PBE0-D3(BJ)/SMD//B3LYP-D4 gives the aqueous cleavage of the Si-Ge bond of Si(OH)2-Ge on an edge of a ten-atom cage cut from silicon and capped with H, as on a (100) face, with Si elsewhere (a cluster model of SiGe) by OH⁻ (3 further explicit waters, etchant at 1 mol/L, associative path) (remark: this method missed its lab check; the change with temperature is unreliable; ωB97M-V's barriers for Ge and SiGe are far above those from measured etch rates) a per-bond log10 TST rate (rate in s⁻¹) for 1 M etchant at T = 80 °C of 2.7.

ωB97M-V/C-PCM//B3LYP-D4 gives the cleavage of the Si-O bond in the hydrogen silsesquioxane model cluster SiH(OSiH₃)₂-OSiH₃ by aqueous HF₂⁻ (1 M etchant, 3 more waters treated explicitly, associative channel) (remark: this method missed its lab check; the change with temperature is unreliable) a per-bond log10 TST rate (rate in s⁻¹) for 1 M etchant at T = 80 °C of 2.3.